DFT results

crystal, space group, case, method, result
Ga₂La₃O₂₄Sr₅V₆, "Cm, No. 8", -, GGA-PBEsol, maximum magnetic moment on an individual atom 0.86 μ_B; magnetisation μ0M 0.18 T; abs((N_↑ − N_↓)/(N_↑ + N_↓)) at EF 93 %; energy by which FM order is favored over the best competing order 11 meV per magnetic atom
NiO₃Zn₂, "P3̄m1, No. 164", -, HSEsol, formation energy from the elements -1.48 eV/atom
BF₆Rh, "P1̄, No. 2", -, r²SCAN, volume 14.3 Å³ per atom
Cl₉Cu₂K₃, "C2/c, No. 15", -, HSE, calculated VBM–CBM gap 1.67 eV
LiNbO3-type ZnGeO3, R3c, -, HSE, calculated minimum direct band gap 3.68 eV
GaHfN, "R3̄m, No. 166", -, r²SCAN, volume 15.6 Å³ per atom
orthorhombic BiSbSe3, Pnma, (100) surface, r2SCAN+rVV10, ionization potential 5.47 eV
Cu₅LaSi, "P1̄, No. 2", -, r²SCAN, formation energy from the elements -0.27 eV/atom
BSc₃Se₆, "P1, No. 1", -, r2SCAN+rVV10, ρ 4.45 g cm⁻³; energy relative to the most stable decomposition products 47 meV/atom; cohesive energy 5.00 eV/atom; electronic DOS g(EF) 0.07 per eV per atom
FeIn₂SSe₃, "P4₁, No. 76", -, r2SCAN+rVV10, net spin moment 0.00 μ_B/atom
NiO₅Sb₂Zn, "P1̄, No. 2", -, r2SCAN+U+rVV10, ρ 5.58 g cm⁻³; energy relative to the most stable decomposition products 78 meV/atom
Y6As5S, P3112, -, r2SCAN+rVV10, formation energy from the elements -1.95 eV/atom